YAu3 (Pmmn), r2SCAN structure, axes a < c < b by PBEsol -> v_F (Fermi-surface average) 7.41 ×10⁵ m/s
β-Si3N4 (P6_3/m, hexagonal), O_i–O_i center, charge -1, spin 1/2, about C1 symmetry, nucleus: N with 1 N at 1.36 Å and 2 Si at 1.71 to 2.14 Å, part of the defect and with the most spin by r2SCAN on HSE06 geometries -> quadrupolar coupling constant C_Q for nitrogen-14 -4.59 MHz, atomic spin population (Voronoi partitioning) 0.669 electrons
SiHOC(CH3)(CHC(CH3)(O)) adsorbed on Rh(111) by rev-vdW-DF2 (remark: this method missed its lab check) -> formation energy referenced to gas-phase CH4, H2O, SiH4 and H2 1.93 eV
In-Ga-Zn oxide (amorphous, 1:1:2 metal atomic ratio), O atom (bonded to 2 In and 1 Ga; 2.80 Å from the defect) at interstitial H (charge +1; as a hydroxyl; nearest metals Zn at 2.3 Å, In at 2.5 Å, Zn at 2.6 Å, In at 2.7 Å and Zn at 3.2 Å) by r2SCAN (remark: not checked against measurements; a learned potential made the glass; without the cell's charged background, about 0.2 eV higher per unit of positive charge; with the core hole its sign may differ) -> O 1s BE shift (initial state only) vs. mean O BE of the defect-free film -0.12 eV, initial-state O 1s core-level shift (CLS) from the same atom's binding energy in the pristine structure 0.22 eV
CH2CCHC on the Sc/Si-terminated ScSi(010) surface (c < a < b setting) by optB88-vdW//rev-vdW-DF2 (remark: the same calculation in rev-vdW-DF2 missed its lab check) -> formation energy referenced to gas-phase CH4 and H2 4.72 eV
dried amorphous SiO2 substrate with exposed, strained silicon sites and 1.4 × 10¹⁴ free OH groups per cm², C atom (in C5H13AlO; bonded to 3 H and Al; one of 2 alike) of reacted AlMe2(OiPr) (inserted into a surface Si-O bond), surface concentration Γ = 0.69 nm⁻² by r2SCAN on r2SCAN+rVV10 geometries (remark: one small patch, and a learned potential made the glass; the surface is metastable, as it has a lower form; other products may be lower) -> ground-state q_Bader(C) -0.71 e, Q_Bader of C (final state, incl. core-hole charge) -1.34 e, adsorbate Bader electron gain in the core-hole state (overstates charge transfer) 0.09, difference between the highest and lowest initial-state C 1s shifts of like atoms 0.26 eV
HCl_ads on nickel (111) by detailed balance with unit sticking on optB88-vdW//rev-vdW-DF2 (remark: the same calculation in rev-vdW-DF2 missed its lab check on binding energies) -> log10 of the thermal desorption rate constant k_des in s⁻¹ at 200 °C 11.0, log10 of the thermal desorption rate constant k_des in s⁻¹ at 300 °C 11.4, log10 of the thermal desorption rate constant k_des in s⁻¹ at 400 °C 11.6
As substitution for Si at the (103)[010] symmetric tilt GB in C11b-type MoSi2, areal solute density 1/0.99 nm⁻² by r2SCAN (remark: not checked against measurements) -> E_seg at the most stable segregation site, relative to a substitutional site in bulk MoSi2 (negative if bound) -0.11 eV
baddeleyite-type HfO2, Ag_i, M_tot = 1 μ_B at q = +2, M_tot = 0 μ_B at q = +1 by HISS -> offset ΔQ of the potential energy curve minima for charge states +2 and +1 8.39 amu^½ Å, maximum atomic displacement between charge states +2 and +1 0.72 Å
bare AlN(10-10), etch step CH2F2(g) → CH2 (on 1 N) + 2 F (each on 1 Al) (CH2F2 breaking its C-F bond), 0.93 nm² cell by r2SCAN+rVV10 (remark: charges from the smooth valence density) -> q_Bader(reacting Al) at the TS 2.43 e, q_Bader(reacting N) at the TS -2.20 e, q_Bader(reacting C) at the TS 0.73 e, q_Bader(reacting F) at the TS -0.78 e
germanium-doped InP (F-43m) with a dopant concentration of 3.1×10²⁰ atoms/cm³ (1.56% of the phosphorus replaced), ordered array of neutral impurities with -43m local symmetry, at the pure host's r2SCAN+rVV10 lattice parameters by r2SCAN (remark: not checked against measurements) -> interatomic distance from Ge averaged over its first nearest neighbors (1NN) 2.571 Å, displacement of the Ge atom from its ideal lattice site 0.00 Å, average nearest-neighbor distance of the replaced atom in the undoped crystal 2.549 Å
Ge (Fd-3m, cubic), stretched along [100], otherwise unconstrained by r2SCAN -> true stress at 30% tensile strain 17.4 GPa
hexafluorobutadiene adsorbed on bare TiN(100), coverage 0.86 per nm², reacted: split into C4F5 (on Ti) and F (on Ti), 1 C-F bond opened by vdW-DF2 (remark: the same calculation in r2SCAN+rVV10 missed its lab check; other products may be lower) -> reaction energy for chemisorption from the gas, with reaction at the surface (negative = exothermic) -3.94 eV
the gas-phase ion-pair formation e⁻ + SiH(NHMe) → SiH⁻ + NHMe⁺ (rearranged) + e⁻ by ωB97M-V//ωB97X-D3(BJ) (remark: not checked against measurements) -> 0 K thermochemical limit for the reaction 9.17 eV
Ru(0001) with one atom added on the surface, reaction RuCl2(CO)* → RuCl2(CO)(g) at the added Ru atom (originally bonded to 3 Ru), 1.57 nm² slab cell by RPBE//r2SCAN+rVV10 (remark: not checked against measurements; a state may be metastable; another spin state is close in energy) -> etch product desorption energy 2.54 eV
a-TiO2 with an OH site density of 4.1 sites/nm², reaction Ru(chd)(CO)3 → Ru(chd)(CO)2* + CO (Ru(chd)(CO)3 = tricarbonyl(1,3-cyclohexadiene)ruthenium), in-plane cell area 1.46 nm² by rev-vdW-DF2//r2SCAN+rVV10 (remark: r2SCAN+rVV10 missed its lab check on barriers; a lower path may exist; one patch of a glass that a learned potential made) -> ΔE‡ (from the adsorbed state) 1.72 eV, energy of the transition state with respect to the separated reactants 0.91 eV
Cl-decorated MoS2 single layer, 8.6 Cl adatoms per nm², reaction 1/2 Cl2(g) → Cl(surface), 1.40 nm² slab cell by rev-vdW-DF2//r2SCAN+rVV10 (remark: not checked against measurements; a rebuilt layer, which a real surface needn't reach) -> average ΔE of reaction over the coverage range from zero to the present coverage 0.08 eV, average ΔE of reaction over the coverage range from 2.9 per nm² to the present coverage -0.14 eV
bare (-111) surface of monoclinic ZrO2, surface O atom (bonded to 2 Zr, and to Si of the adsorbate; 0.1 Å above the adsorbate-free surface's top heavy atom) beside reacted SiMe3Cl (split into C3H9Si (on O) and Cl (on Zr)), surface concentration Γ = 0.75 nm⁻² by r2SCAN on r2SCAN+rVV10 geometries (remark: other products may be lower) -> ground-state q_Bader(O) -1.50 e, Q_Bader of O (final state, incl. core-hole charge) -0.89 e
gaseous RuH(CO)2⁻, singlet, anion of: dicarbonylhydridoruthenium by ωB97M-V//ωB97X-D3(BJ) -> relative electronic energy of the triplet (singlet = 0) 0.46 eV
bare Pt(111) surface, one impact of a neutral 4 eV Xe atom, 45° off normal, 0 K slab, initial line of flight 1.40 and 1.12 Å from two Pt atoms of the top layer, depth z positive into the slab from the outermost host atom by r2SCAN molecular dynamics (remark: one trajectory, not a mean) -> increase in potential energy at t = 1.3 fs -0.06 eV, increase in potential energy at t = 27.2 fs -0.10 eV, increase in potential energy at t = 53.7 fs -0.12 eV, increase in potential energy at t = 80.2 fs -0.02 eV, increase in potential energy at t = 107.4 fs 0.40 eV, increase in potential energy at t = 136.8 fs 1.23 eV
reaction N2* → 2 N* on Si-terminated CoSi2(111) precovered with 16.1 Si per nm², slab cell with a surface area of 1.12 nm² by harmonic transition-state theory on RPBE//rev-vdW-DF2 (remark: the surface itself rearranges) -> log10 of the forward rate constant in s⁻¹ at 200 °C -17.3, log10 of the forward rate constant in s⁻¹ at 300 °C -12.8, log10 of the forward rate constant in s⁻¹ at 400 °C -9.5, log10 of the fraction of gas-phase collisions with the surface that lead to reaction at 300 °C -26.4
bare Mo(110) surface, reaction MoCp2H2 → MoH(C5H5)2* + H* (MoCp2H2 = bis(cyclopentadienyl)dihydridomolybdenum) at a full inhibitor layer of butanethiol (bound by BuSH → C4H9S* + ½ H2; 5.9 per nm²), less one molecule per cell,, supercell area 1.54 nm², p_gas = 10 Pa by transition-state theory on r2SCAN+rVV10 (remark: not checked against measurements; assumes that the H is carried off; from a constrained structure, not a true saddle; the inhibitors move aside, over an unknown barrier; the top may be a constrained point on the way into the layer; with estimated vibrations) -> log10 of the net rate per site in s⁻¹ at 150 °C, ignoring competing reactions -10.4, log10 of the net rate per site in s⁻¹ at 250 °C, ignoring competing reactions -8.6, log10 of the net rate per site in s⁻¹ at 350 °C, ignoring competing reactions -7.4
In-Ga-Zn oxide (amorphous, 2:3:1 metal atomic ratio), O atom (bonded to 2 Ga and 1 Zn; 2.31 Å from the defect) at an O vacancy (charge 0; the missing O was bonded to 1 In and 3 Ga; nearest metals In at 1.8 Å, Ga at 2.0 Å, Ga at 2.3 Å, Ga at 2.3 Å and Zn at 3.5 Å) by r2SCAN (remark: such values missed their lab check; a learned potential made the glass) -> ¹⁷O NMR quadrupolar coupling parameter C_Q 5.29 MHz, quadrupolar asymmetry parameter η_Q 0.62
4H-SiC(0001) with each outermost Si atom capped by a single OH, HfCl4 adsorbed, in-plane cell area 0.98 nm² by optB88-vdW//r2SCAN+rVV10 (remark: not checked against measurements; on the hexagonally stacked one of this polytype's two terraces) -> molecular E_ads, negative for exothermic adsorption -1.06 eV